Computed values

solid OsOF5, molecular crystal, space group Pna21, 4 formula units per primitive cell by rev-vdW-DF2 (remark: this method missed its lab check on differences between like compounds) → ZPE correction to the sublimation energy -2.3 kJ/mol
sublimation 1/2 Ga2(C6H14NO)2(Me)4(s) → GaC8H20NO(g) (C6H14NO has SMILES CC(C)N([O-])C(C)C), 1-formula-unit primitive cell of a hypothetical P-1 molecular crystal, packed as in the analogous Al compound by rev-vdW-DF2 (remark: this method missed its lab check on differences between like compounds) → ZPE correction to the sublimation energy -6.6 kJ/mol